DFT results

According to rSCAN, ordered SrPd2AsSb0.5P0.5 (P4mm) (+2.4% biaxial strain in the (100) plane, other dimensions held) has an electronic DOS in a window of about ±0.2 eV centered on the Fermi energy of 0.436 states/eV per atom.